First-principles data

1. IrPtAl2 [P4/mmm]: r2SCAN meta-GGA Bader partial charge averaged over Ir sites -2.33 e, Bader partial charge averaged over Pt sites -2.13 e, Bader partial charge averaged over Al sites 2.23 e
2. VRhPt [C2/m, #12]: r2SCAN meta-GGA Bader partial charge averaged over V sites 1.29 e, Bader partial charge averaged over Rh sites -0.38 e, Bader partial charge averaged over Pt sites -0.91 e
3. C12H11N3O5 [P21, #4]: r2SCAN+rVV10 Bader partial charge averaged over C sites 0.35 e, Bader partial charge averaged over H sites 0.27 e, Bader partial charge averaged over O sites -0.95 e, Bader partial charge averaged over N sites -0.80 e
4. Y2Ru3Ga5 [Ibam, #72]: r2SCAN meta-GGA Bader partial charge averaged over Y sites 1.71 e, Bader partial charge averaged over Ru sites -0.99 e, Bader partial charge averaged over Ga sites -0.09 e
5. SrY3Se4 [Cmmm, #65]: r2SCAN+rVV10 Bader partial charge averaged over Sr sites 1.38 e, Bader partial charge averaged over Y sites 1.71 e, Bader partial charge averaged over Se sites -1.63 e
6. La3Pd7As4 [C2/m, #12]: r2SCAN meta-GGA Bader partial charge averaged over La sites 1.65 e, Bader partial charge averaged over Pd sites -0.36 e, Bader partial charge averaged over As sites -0.60 e
7. double perovskite Cs2BiCuCl6: r2SCAN+rVV10 Bader partial charge averaged over Cs sites 0.88 e, Bader partial charge averaged over Bi sites 1.65 e, Bader partial charge averaged over Cu sites 0.77 e, Bader partial charge averaged over Cl sites -0.70 e
8. RbZn2P3O10 [C2/c, #15]: r2SCAN meta-GGA Bader partial charge averaged over Rb sites 0.92 e, Bader partial charge averaged over Zn sites 1.41 e, Bader partial charge averaged over P sites 3.87 e, Bader partial charge averaged over O sites -1.54 e